Simulation summary

Crystal, Space group, Case, Functional, Result
yttrium orthoaluminate, Imma, -, mBJ, theoretical bandgap 5.6 eV
Fe7Co2, P-3m1, "(10-10) surface, 13.7 Å film", DFT-PBEsol, surface formation energy 3.0 J/m^2
ordered TaW0.5Mo0.5S4, P3m1, "point defect Y_{Ta} (site 1 of 2), 1-in-6 replacement", v2-sregTM, electronic density of states near the Fermi level (within about 0.4 eV) 0.286 states/eV per atom
Al4CuPdCa2(010) slab, Amm2, 10.4 Å thin film, DFT-PBEsol, theoretical bandgap 0.0 eV